Within DFT-r2SCAN, MnGa (space group P2₁3) (remark: without LO-TO splitting) is found to have a highest phonon wavenumber at q = 0 (without LO–TO splitting) of 249 cm-1.
Within r²SCAN+D3(BJ), Pt4S3Se5 (space group P3m1) (+3% biaxial strain in the (0001) plane) (remark: without LO-TO splitting) is found to have a highest phonon wavenumber at q = 0 (without LO–TO splitting) of 306 cm-1.
barium nitride hydride (Ba₂NH) (space group P3̄m1) was studied in DFT-PBEsol (remark: without LO-TO splitting), where its highest phonon wavenumber at q = 0 (without LO–TO splitting) equals 686 cm-1.
strontium scandate (SrSc₂O₄) (space group Ama2) ((010) plane strained biaxially by +1%) was studied in DFT-r2SCAN (remark: without LO-TO splitting), where its highest phonon wavenumber at q = 0 (without LO–TO splitting) equals 730 cm-1.
IrPt₂Pd (space group P4/mmm) was studied in DFT-HSE06 (remark: without LO-TO splitting), where its highest phonon wavenumber at q = 0 (without LO–TO splitting) equals 206 cm-1.
Within SevenNet-l3i5 (machine-learned potential), Cu₂SiS₃ (space group Cmc2₁) ((001) plane strained biaxially by -3%) (remark: without LO-TO splitting) is found to have a highest phonon wavenumber at q = 0 (without LO–TO splitting) of 541 cm-1.
MgGeAsP (space group I2₁2₁2₁) was studied in DFT-PBEsol (remark: without LO-TO splitting), where its highest phonon wavenumber at q = 0 (without LO–TO splitting) equals 363 cm-1.
ordered In₀.₂Ga₀.₈Sb (space group I4̄) was studied in DFT-PBEsol (remark: without LO-TO splitting), where its highest phonon wavenumber at q = 0 (without LO–TO splitting) equals 214 cm-1.
Mo₂IrSi₃ (space group P4/mmm) ((110) plane strained biaxially by +1%) was studied in HSE03 (remark: without LO-TO splitting), where its highest phonon wavenumber at q = 0 (without LO–TO splitting) equals 370 cm-1.
Within MACE-MPA-0 (machine-learned potential), Zr₂Al (space group I4/mcm) (remark: without LO-TO splitting) is found to have a highest phonon wavenumber at q = 0 (without LO–TO splitting) of 238 cm-1.
α-rhombohedral boron ((0001) plane strained biaxially by -1.2%) was studied in r²SCAN+D4 (remark: without LO-TO splitting), where its highest phonon wavenumber at q = 0 (without LO–TO splitting) equals 1217 cm-1.
Within PET-OMat-S (machine-learned potential), Ti₂Pt₂NiCuAl₂ (space group P4̄m2) (at 10 GPa) (remark: without LO-TO splitting) is found to have a highest phonon wavenumber at q = 0 (without LO–TO splitting) of 349 cm-1.
Ta₃MoCo₂ (space group Fmm2) was studied in PET-OMat-S (machine-learned potential) (remark: without LO-TO splitting), where its highest phonon wavenumber at q = 0 (without LO–TO splitting) equals 316 cm-1.
V₅Ga (space group Cmmm) was studied in DFT (LDA) (remark: without LO-TO splitting), where its highest phonon wavenumber at q = 0 (without LO–TO splitting) equals 327 cm-1.
Within PET-OMAD-S (machine-learned potential), ordered Ga₀.₃₇₅Al₀.₆₂₅As₀.₅P₀.₅ (space group R3m) (remark: without LO-TO splitting) is found to have a highest phonon wavenumber at q = 0 (without LO–TO splitting) of 447 cm-1.
SrHg₂In₂ (space group I4/mmm) (cell parameters taken from SrHg₂Al₂) was studied in DFT-PBEsol (remark: without LO-TO splitting), where its highest phonon wavenumber at q = 0 (without LO–TO splitting) equals 178 cm-1.